Pt2AuIn2 in P4/mbm, No. 127 by r²SCAN → calculated band-gap energy 0.00 eV
Cs2IrBrCl5 in I4mm, No. 107 by r2SCAN+rVV10 → formation energy -1.49 eV per atom
TaNbVRu in P4mm, No. 99 by r²SCAN → interband ε2 averaged over 800–2500 nm 50
Ba3SrPa2O9 in C2, No. 5 by r²SCAN → Eg (r2SCAN, no SOC) 3.68 eV
Sc4AlSnN2 in P-6m2 by r²SCAN → shortest Sc–N bond length 2.21 Å, shortest Sc–Al bond length 3.03 Å, shortest Sc–Sn bond length 3.08 Å
Ba2CuTeO6 in I4/mmm, No. 139 by r²SCAN → bulk modulus K 119 GPa
Ba5Al in P4/mmm by r²SCAN → density of states at the Fermi level 0.48 per eV per atom
CsNaHgS2 in Cmme, No. 67 by r2SCAN+rVV10 → b-axis electron effective mass 0.37 m0, electron m* (∥ c) 0.59 m0, a-axis electron effective mass 0.69 m0